DFT results

monoclinic HfO₂ in P2₁/c, no. 14, Re_{Hf}, total magnetic moment 1 μB for q = +2 and 2 μB for q = +1 by HSE06 + one-dimensional multiphonon theory (remark: the host also self-traps holes; from an extrapolated curve; such values missed their lab check badly, and real capture can be far faster) -> hole capture cross section by direct multiphonon emission at 300 K for the defect in charge state +1 9.9e-21 cm², hole capture cross section by direct multiphonon emission at 150 K for the defect in charge state +1 5.4e-22 cm², hole capture cross section by direct multiphonon emission at 450 K for the defect in charge state +1 6.2e-20 cm², hole capture coefficient Cp at 300 K by direct multiphonon capture, initial charge state +1 6.5e-14 cm³/s, apparent activation energy Eσ for hole capture at charge +1, from the cross-section near 300 K 0.12 eV
4H-CSi, Feᵢ, spin state with total moment 0 μB for defect charge +2 and 1 μB for defect charge +1, metastable form of the defect at charge +1 by r²SCAN + one-dimensional multiphonon theory with HSE06 coupling (remark: from an extrapolated curve; other routes probably dominate; such values missed their lab check badly, and real capture can be far faster) -> electron capture cross section by direct multiphonon emission at 300 K for the defect in charge state +2 3.9e-20 cm²
GaN, Ag_{Ga}, total magnetic moment 2 μB for q = 0 and 1 μB for q = -1 by HISS + one-dimensional multiphonon theory with HSE06 coupling (remark: from an extrapolated curve; other routes probably dominate; such values missed their lab check badly, and real capture can be far faster) -> hole capture cross section by direct multiphonon emission at 300 K for the defect in charge state -1 2.1e-18 cm²
beta-N₄Si₃ in P6₃/m, no. 176, Pd_{Si}, total magnetic moment 1 μB for q = -3 and 0 μB for q = -4 by r²SCAN + one-dimensional multiphonon theory with HSE06 coupling (remark: an unsure charge correction; the repulsion is overstated; such values missed their lab check badly, and real capture can be far faster) -> electron capture cross section by direct multiphonon emission at 300 K for the defect in charge state -3 3.6e-22 cm²